Computed values

In the lab, AgSbTe2 (Fm-3m) shows a formation enthalpy of -44.5 kJ/mol (298 K, EMF).
Task: estimate the r2SCAN+rVV10 result for AgSbTe₂ [R3m, #160].
Answer: heat of formation -0.04 eV per atom

Task: estimate the r²SCAN result for ZnHf₂Zr₃Ta₂O₁₆ [P2₁, #4].
Answer: heat of formation -3.35 eV per atom

Q: What does r²SCAN give for LaVN₂ [I4̄2d, #122]?
A: The heat of formation is -1.19 eV per atom.

Task: estimate the HSE result for LiCuSn₂Te₃ [R3m, #160].
Answer: heat of formation -0.41 eV per atom